BiSbTe3, 2D form, -3% biaxial strain in its plane by PBEsol+D3 (remark: doubtful) -> ionization potential 4.76 eV
ScInNb2S4Se4, 2D form, +4% biaxial strain in its plane by PBE (remark: doubtful) -> ionization potential 5.60 eV
LaYGeI2, 2D form, -0.75% biaxial strain in its plane by PW91+SOC (remark: doubtful) -> ionization potential 4.76 eV
gallium monotelluride (GaTe), 2D form by PBEsol+D3(BJ) -> ionization potential 5.33 eV
Bi2Te2Se, 2D form by PBE -> ionization potential 4.82 eV
Mo2SSe3, 2D form, -0.8% biaxial strain in its plane by HSE06@PBE (remark: doubtful) -> ionization potential 5.69 eV
PtS2, sheet by HSE06@PBE -> ionization potential 7.03 eV
WSSe, 2D form, +1% biaxial strain in its plane by PBE+SOC (remark: doubtful) -> ionization potential 4.87 eV